N-doped Σ27 (115)[1-10] symmetric tilt grain boundary in fcc Cu (at interstitial sites, 1.0 atoms nm⁻² of solute) was studied in DFT (r2SCAN) (remark: may depend on the cell's size), where its nearest-neighbour N–Cu spacing (minimum) equals 1.91 angstrom, its Bader-analysis charge state of the nitrogen solute (negative = electrons gained) equals -1.22 e and its GB expansion along the plane normal, referenced to the clean GB equals 0.05 angstrom.